| crystal | space group | functional | result |
|---|---|---|---|
| CrNbO | P4/nmm | r²SCAN | mass density 7.57 g cm⁻³; energy relative to the most stable decomposition products 352 meV per atom; cohesive energy per atom 5.38 eV atom⁻¹; density of states at the Fermi energy 0.51 per eV per atom |
| ThSc₈N₉ | P-31m | r²SCAN | computed energy band gap 0.0 eV |